Simulation summary

With r2SCAN+rVV10, we obtain for the band of the torsion of CH3 bonded to N (mixed with the skeletal bend at Hf bonded to three N and O; 2 modes per cell) at the reacting site after the step O-H* + Hf(NMe2)4 → O-Hf(NMe2)3* + HNMe2 on dimerized Ge(100)-(2×1) slab with one Ge–OH and one Ge–H bond per dimer (all Ge–OH on the same side of the row) (1.3 nm² per periodic cell) (remark: the product may have lower forms) a lowest harmonic frequency in the band of 303 1/cm and a harmonic wave number of the uppermost mode in the band of 314 1/cm.
Calculations on the band of the rock of NH2 bonded to Si (6 modes per cell) on β-phase Si<sub>3</sub>N<sub>4</sub> (10-10) surface with areal densities of 4.5 NH<sub>2</sub>/nm² and 4.5 NH/nm² (1.3 nm² per periodic cell) with r2SCAN+rVV10 (remark: such values missed their lab check in r2SCAN+rVV10) yield a lowest harmonic frequency in the band of 928 1/cm and a harmonic wave number of the uppermost mode in the band of 945 1/cm.
Calculations on the band of the antisymmetric Si-H stretch of SiH3 bonded to Ge (2 modes per cell) at the reacting site after the step SiH3CH3(g) → SiH3* + CH3* (at the two atoms of one dimer (bare Ge and bare Ge)) on otherwise H-covered Si(001)-2×1 (2.4 nm² cell) with r2SCAN+rVV10 (remark: the product may have lower forms) yield a lowest harmonic frequency in the band of 2212 1/cm and a harmonic wave number of the uppermost mode in the band of 2217 1/cm.
Calculations on the band of the symmetric C-H stretch of CH3 bonded to Si (3 modes per cell) at the reacting site after the step O-H* + SiMe3(NMe2) → O-SiMe3* + HNMe2 on hydroxylated MgO(111), with 13.1 bridging OH per nm² (0.9 nm² per periodic cell) with r2SCAN+rVV10 (remark: such values missed their lab check in r2SCAN+rVV10; the product may have lower forms) yield a lowest harmonic frequency in the band of 2992 1/cm and a harmonic wave number of the uppermost mode in the band of 2996 1/cm.
Calculations on the band of the umbrella of CH3 bonded to C (6 modes per cell) at the reacting site after the step O-H* + Mo(NtBu)2(NMe2)2 → O-Mo(NtBu)2(NMe2)* + HNMe2 on α-cristobalite SiO<sub>2</sub>(101) with a single-silanol density of 4.9 nm⁻² (1.6 nm² per periodic cell) with r2SCAN+rVV10 (remark: such values missed their lab check in r2SCAN+rVV10; the product may have lower forms) yield a lowest harmonic frequency in the band of 1368 1/cm and a harmonic wave number of the uppermost mode in the band of 1404 1/cm.
Calculations on the band of the bend of GeH bonded to Ge and two Si (4 modes per cell) on Si0.5Ge0.5(100), with OH on each dimer's Si and H on its Ge, on alternate sides of the row (1.2 nm² per periodic cell) with r2SCAN+rVV10 (remark: one random arrangement of the alloy) yield a lowest harmonic frequency in the band of 547 1/cm and a harmonic wave number of the uppermost mode in the band of 568 1/cm.
With r2SCAN+rVV10, we obtain for the band of the rock of CH3 bonded to Si (mixed with the bend of OH bonded to two Al; the highest in wavenumber of 3 such; 4 modes per cell) at the reacting site after the step O-H* + SiMe3(NMe2) → O-SiMe3* + HNMe2 on α-Al<sub>2</sub>O<sub>3</sub>(0001) (hydroxylated, bridging OH: 15.3 nm⁻²) (1.4 nm² per periodic cell) (remark: such values missed their lab check in r2SCAN+rVV10; the product may have lower forms) a lowest harmonic frequency in the band of 821 1/cm, a harmonic wave number of the uppermost mode in the band of 862 1/cm, a harmonic frequency (E ⊥ surface) of 854 1/cm and a harmonic vibrational frequency (E ∥ surface) of 836 1/cm.
With r2SCAN+rVV10, we obtain for the band of the Ga-O stretch of OH bonded to Ga (mixed with the antisymmetric Ga-N stretch of NH bonded to three Ga; skeletal bend at NH bonded to three Ga; 6 modes per cell) on GaN(10-10) with OH and H coadsorbed one per site on all first-layer Ga and N atoms respectively (1.0 nm² per periodic cell) a lowest harmonic frequency in the band of 618 1/cm and a harmonic wave number of the uppermost mode in the band of 648 1/cm.